| Compound | Space group | System | Functional | Result | experiment |
|---|---|---|---|---|---|
| Cd2Hg3ZnSe6 | Cm, #8 | Cl substitutional on Se (ClSe) (next to 2 Hg and 2 Zn), Cl doping level: 8.33% | r²SCAN | a-axis lattice constant 22.75 angstrom; b 4.310 angstrom; unit cell dimension c 7.105 angstrom; doped-site bond distance d_avg, averaged over the 4 nearest neighbours 3.007 angstrom; per-atom volume change ΔV/V_0 2.977 % | - |
| AlBN2 | P3m1, #156 | Si substitutional on Al (SiAl) (site 1 of 2), -2% biaxial strain in the (0001) plane (indexed on the ordered cell), 1 in 8 | PBEsol | a-axis lattice constant 2.785 angstrom; unit cell dimension c 9.418 angstrom; doped-site bond distance d_avg, averaged over the 4 nearest neighbours 1.748 angstrom; per-atom volume change ΔV/V_0 0.085 % | - |
| BaSrTi2O6 | I4mm | - | PBE | a-axis lattice constant 5.605 angstrom; unit cell dimension c 8.199 angstrom | - |
| W2AlSi3 | P4mm, #99 | - | PBE | a-axis lattice constant 3.233 angstrom; unit cell dimension c 8.101 angstrom | - |
| LiH | Fm-3m | Pb substituting for Li, 1 in 27 | PBEsol | a-axis lattice constant 4.075 angstrom; doped-site bond distance d_avg, averaged over the 6 nearest neighbours 2.305 angstrom; per-atom volume change ΔV/V_0 7.051 % | - |
| diamond-cubic Ge | Fd-3m, #227 | substitutional N dopant (NGe), N doping level: 3.12% | PBE | a-axis lattice constant 5.707 angstrom; doped-site bond distance d_avg, averaged over the 4 nearest neighbours 2.142 angstrom; per-atom volume change ΔV/V_0 -3.053 % | - |
| Pt4AlGa7 | P-43m | Cd substituting for Ga (site 2 of 3), 1 in 28 | r²SCAN | a-axis lattice constant 5.944 angstrom; doped-site bond distance d_avg, averaged over the 4 nearest neighbours 2.728 angstrom; per-atom volume change ΔV/V_0 0.754 % | - |
| AuTl2 | I4/mcm, #140 | - | PBE | a-axis lattice constant 7.453 angstrom; unit cell dimension c 5.723 angstrom; theoretical density 12.66 g/cc; average nearest-neighbor distance ⟨d_NN⟩ 3.061 angstrom; shortest interatomic distance 2.862 angstrom | a = 7.07, c = 5.55 Å (CuAl2 type (C16), metastable, splat cooled) |
| Al2PCl2Br | P2/m, #10 | Zr substitutional on Al (ZrAl) (next to 2 Br, 1 Cl and 1 P), 1 of 8 replaced | PBE+D3(BJ) | a-axis lattice constant 6.932 angstrom; b 3.776 angstrom; unit cell dimension c 12.52 angstrom; doped-site bond distance d_avg, averaged over the 4 nearest neighbours 2.553 angstrom; per-atom volume change ΔV/V_0 1.359 % | - |
| Cu2Ga2S3Se | C2, #5 | Pd substitutional on Cu (PdCu), Pd doping level: 12.5% | PBEsol | a-axis lattice constant 12.01 angstrom; b 5.350 angstrom; unit cell dimension c 5.411 angstrom; doped-site bond distance d_avg, averaged over the 4 nearest neighbours 2.389 angstrom; per-atom volume change ΔV/V_0 0.711 % | - |
| Ge4P2BrCl | - | Se substitutional on Cl (SeCl) in a sheet, 1 of 4 replaced | PBEsol | a-axis lattice constant 3.692 angstrom; b 4.404 angstrom; height difference Δz between the highest and lowest atoms 8.357 angstrom; doped-site bond distance d_avg, averaged over the 2 nearest neighbours 2.461 angstrom; change in the in-plane area per atom -1.001 % | - |
| MnCoPd2 | Pmmm, #47 | - | PBE | a-axis lattice constant 2.772 angstrom; b 3.720 angstrom; unit cell dimension c 5.481 angstrom; theoretical density 9.599 g/cc; average nearest-neighbor distance ⟨d_NN⟩ 2.685 angstrom; shortest interatomic distance 2.677 angstrom | - |